First-principles data

Pd substituting for one Co atom at a depth of 0.1 Å in Co/Si-terminated CoSi(100) by rev-vdW-DF2 (remark: this method missed its lab check on pure metals) => energy of the impurity at this site relative to the same kind of site 4.3 Å deep (negative means more stable here) -1.30 eV
gas-phase ligand exchange Ta((CH3)3CN)(N(CH3)2)3 + Al(CH3)3 → Ta((CH3)3CN)(N(CH3)2)2(CH3) + Al(N(CH3)2)(CH3)2 by ωB97M-V//ωB97X-D3(BJ) (remark: not checked against measurements; the saddle lies below the separated products) => enthalpy of the singlet transition state relative to the separated reactants at 298 K -31.5 kJ mol⁻¹
amorphous ternary oxide containing indium and zinc in a mole ratio of 2 to 1, In atom (bonded to 5 O; 3.52 Å from the defect) at an O vacancy (charge 0; the missing O was bonded to 3 In; nearest metals In at 1.3 Å, In at 1.7 Å, In at 3.4 Å, Zn at 3.5 Å and In at 3.5 Å) by r2SCAN (remark: not checked against measurements; a learned potential made the glass; the structure isn't a minimum in HSE06; it may ionize in a larger cell; includes a lasting rearrangement of the glass; with the core hole its sign may differ) => initial-state In 1s core-level shift (CLS) from the mean In binding energy in the defect-free film 0.07 eV, initial-state chemical shift of the In 1s XPS binding energy from the same atom's defect-free value -0.13 eV
pristine (010) surface of β-Ga2O3, ordered monolayer of the amine C18H39N (R-NH2 → RNH2*, R = octadecyl), surface density 4.37 molecules per nm², 3 in each cell by rev-vdW-DF2 (remark: this kind of calculation missed its lab check; such tilts were far too large; includes a rearrangement of the surface) => average chain tilt angle with respect to the surface normal 40 °
Mg replacing Al near the interface of an amorphous Al2O3 layer on amorphous InGa3Zn2O8, 0.0 Å deep in the a-InGa3Zn2O8 layer measured from interface 1, bonded to 5 O by HSE06 (remark: one site in one model; a metastable level; involves a charge at which the stack's own anions bond to each other; this method missed its lab check; includes rebonding) => configuration-coordinate difference ΔQ between the +1 and 0 charge states 10.3 amu^½ Å
single Ta adatom at a type-A step edge (square microfacet) of Cu(111) by PBEsol (remark: the same calculation in r2SCAN+rVV10 missed its lab check on metal adatoms; the adatom is metastable, as it's lower once it enters or rearranges the surface; functionals disagree on its spin) => atomic adsorption energy at the ascending step edge, relative to the free atom (negative if bound) -6.120 eV
wurtzite AlN, Ge_Al–v_N center, spin magnetic moments of 0 and 1 μB in charge states 0 and -1, respectively, metastable in charge state 0 by HSE06 + one-dimensional multiphonon theory (remark: one charge is never the lowest (negative U); from an extrapolated curve; other routes probably dominate; such values missed their lab check badly, and real capture can be far faster) => direct multiphonon-emission cross section for conduction-band electron capture at 300 K, q = 0 1.5e-17 cm², direct multiphonon-emission cross section for conduction-band electron capture at 150 K, q = 0 2.2e-17 cm², direct multiphonon-emission cross section for conduction-band electron capture at 450 K, q = 0 1.2e-17 cm², electron capture coefficient Cn at 300 K by direct multiphonon capture, initial charge state 0 3.2e-10 cm³/s, thermal activation energy of σn near 300 K, electron capture at q = 0 -0.02 eV
cubic GaP, N_P–O_P center, charge -1, C1 symmetry, local vibrational mode: the highest of 5 by r2SCAN (remark: the cell may be too small) => mode kinetic energy fraction on the defect N 0.87, mode kinetic energy fraction on the defect O 0.05, fraction of the mode's kinetic energy on a Ga atom 2.02 Å from the defect's N atom 0.03, tilt of the defect N atom's oscillation direction away from ⟨111⟩ 9 °